Computed values

- O vacancy with added NH near the interface of Al2O3 on Al0.25Ga0.75N(0001), 0.8 Å into the amorphous Al2O3 from interface 1, the Ga face, (0001), of Al0.25Ga0.75N against Al2O3: r2SCAN (remark: one site in one model; shallow levels aren't counted) stable charge state for EF from EV to EC in Al0.25Ga0.75N 0.00 e